## Be2Sn2P3As in C2, -1.2% biaxial strain in the (001) plane
r²SCAN results
longest distance from As to its first shell of neighbours: 2.270 Å
strain normal to the (001) plane: 0.764 %

## Cs₄AuCuAs₂ in C2/m, -1.5% uniaxial strain along [100]
r²SCAN results
longest distance from As to its first shell of neighbours: 2.503 Å
mean transverse strain: 0.676 %

## In2Ga4NP4As in P1, +0.5% biaxial strain in the (100) plane
HSE results
longest distance from As to its first shell of neighbours: 2.642 Å
strain normal to the (100) plane: -0.379 %

## Sr₃Al₂As₃P in C2, +2.4% uniaxial strain along [100]
HSE results
longest distance from As to its first shell of neighbours: 2.532 Å
mean transverse strain: -0.533 %